Calculations on CdHg3Te4 in I-42m with HSE06 yield a calculated minimum direct band gap of 0.285 eV.